{"compound": "LiNpNSe", "space_group": "#166", "method": "r²SCAN shifted to the HSE06 gap", "refractive index perpendicular to the c axis at 589 nm": 3.80, "index of refraction along c at a wavelength of 589 nm": 2.93}
{"compound": "Sb2XeF12", "space_group": "#4", "method": "r²SCAN+rVV10 shifted to the HSE06 gap", "principal refractive index at 589 nm (axis nearly normal to the ab plane)": 1.46, "refractive index along the b axis at 589 nm": 1.52, "real part of the refractive index at 589 nm with the electric field 3° off the a axis": 1.54}
{"compound": "MnTi2O5", "space_group": "#15", "method": "r²SCAN+U shifted to the HSE06 gap", "principal refractive index at 589 nm (axis nearly normal to the ab plane)": 2.41, "refractive index along the b axis at 589 nm": 2.46, "real part of the refractive index at 589 nm with the electric field 3° off the a axis": 2.54}
{"compound": "CoCr3P6Te2O24", "space_group": "P1", "method": "r²SCAN+U shifted to the HSE06 gap", "real part of the refractive index at 589 nm with the electric field 4° off the a axis": 1.91, "n(589 nm) at 29° from the b axis": 1.93, "principal refractive index at 589 nm (axis nearly normal to the ab plane)": 2.09}
{"compound": "Cs3Tl3GeBr8", "space_group": "#166", "method": "r²SCAN+rVV10 shifted to the HSE06 gap", "refractive index perpendicular to the c axis at 589 nm": 1.96, "index of refraction along c at a wavelength of 589 nm": 1.95}
{"compound": "SmSI", "space_group": "#166", "method": "r²SCAN+rVV10 shifted to the HSE06 gap", "refractive index perpendicular to the c axis at 589 nm": 2.38, "index of refraction along c at a wavelength of 589 nm": 2.31}
{"compound": "Ag2ZnSnTe4", "space_group": "I-4", "method": "r²SCAN+rVV10 shifted to the HSE06 gap", "refractive index perpendicular to the c axis at 589 nm": 3.04, "index of refraction along c at a wavelength of 589 nm": 2.83}
{"compound": "CoMo2Sb2O10", "space_group": "#15", "method": "r²SCAN+U shifted to the HSE06 gap", "refractive index along the b axis at 589 nm": 2.28, "principal refractive index at 589 nm (axis nearly normal to the ab plane)": 2.39, "real part of the refractive index at 589 nm with the electric field 6° off the a axis": 2.52}
{"compound": "CsAsP2O8", "space_group": "#147", "method": "r²SCAN shifted to the HSE06 gap", "refractive index perpendicular to the c axis at 589 nm": 1.64, "index of refraction along c at a wavelength of 589 nm": 1.68}
{"compound": "USI3", "space_group": "#74", "method": "r²SCAN+rVV10 shifted to the HSE06 gap", "refractive index n_a at 589 nm": 3.19, "refractive index along the b axis at 589 nm": 3.00, "index of refraction along c at a wavelength of 589 nm": 2.32}
{"compound": "Rb3AgTe2", "space_group": "#167", "method": "r²SCAN+rVV10 shifted to the HSE06 gap", "refractive index perpendicular to the c axis at 589 nm": 2.00, "index of refraction along c at a wavelength of 589 nm": 2.35}
{"compound": "Na4Pt3O8", "space_group": "#166", "method": "r²SCAN shifted to the HSE06 gap", "refractive index perpendicular to the c axis at 589 nm": 2.30, "index of refraction along c at a wavelength of 589 nm": 2.04}
{"compound": "LiErSeS", "space_group": "R3m", "method": "r²SCAN shifted to the HSE06 gap", "refractive index perpendicular to the c axis at 589 nm": 2.57, "index of refraction along c at a wavelength of 589 nm": 2.43}
{"compound": "IrSe2F", "space_group": "#160", "method": "r²SCAN shifted to the HSE06 gap+SOC", "refractive index perpendicular to the c axis at 589 nm": 3.87, "index of refraction along c at a wavelength of 589 nm": 2.76}
{"compound": "SbI2Cl", "space_group": "#44", "method": "r²SCAN+rVV10 shifted to the HSE06 gap", "refractive index n_a at 589 nm": 3.28, "refractive index along the b axis at 589 nm": 3.02, "index of refraction along c at a wavelength of 589 nm": 2.41}
{"compound": "C6H18I4N2Pb", "space_group": "#14", "method": "r²SCAN shifted to the HSE06 gap+SOC", "RI (589 nm, ⊥ bc plane)": 2.16, "refractive index along the b axis at 589 nm": 2.28, "index of refraction along c at a wavelength of 589 nm": 2.32}